Computed values

| Formula | Symmetry | Theory | Volume [Å³/atom] |
|---|---|---|---|
| SrAuGe3 | I4mm | PBEsol | 21.2 |
| tetragonal Sn3AgBa | I4mm | HSE06 | 29.0 |
| hexagonal CaBaAs2 | P-6m2 | HSE06 | 31.5 |
| L10 CdPt | - | r2SCAN | 17.0 |